DFT results

electrically neutral 180° domain boundary in monolayer SnGeSe2 (SnS type) whose upper half holds Ge and Se and lower half Sn and Se, wall initially placed between two atomic rows, two walls per 6-cell supercell by r2SCAN+rVV10 (remark: not checked against measurements; the wall may be at a saddle, and functionals differ widely) → domain-wall energy per unit length (negative when stripes are favoured) 107.09 meV/Å, max. polar off-centering between DWs divided by the monodomain value 0.98
an uncharged 180° domain wall in an NbOI2-type monolayer of NbOCl2, at +4% strain along the metal-oxygen chain axis with the other axis held, started within a pair of chains, two walls per 2 cells by LDA (remark: not checked against measurements; the wall may be at a saddle, and functionals differ widely) → domain-wall energy per unit length (negative when stripes are favoured) 1.56 meV/Å, max. polar off-centering between DWs divided by the monodomain value 0.99
uncharged 180° domain wall in an SnS-type monolayer of Ge2SSe (Ge and S above, Ge and Se below), wall initially placed between two atomic rows, two walls per 6-cell supercell by LDA (remark: not checked against measurements; the wall may be at a saddle, and functionals differ widely) → domain-wall energy per unit length (negative when stripes are favoured) 40.24 meV/Å, max. polar off-centering between DWs divided by the monodomain value 0.80
uncharged 180° domain wall in an SnS-type monolayer of Pb2STe (Pb and S above, Pb and Te below), started on a row with a lower metal, two walls per 6 cells by LDA (remark: not checked against measurements; the wall may be at a saddle, and functionals differ widely) → domain-wall energy per unit length (negative when stripes are favoured) 13.44 meV/Å, max. polar off-centering between DWs divided by the monodomain value 1.02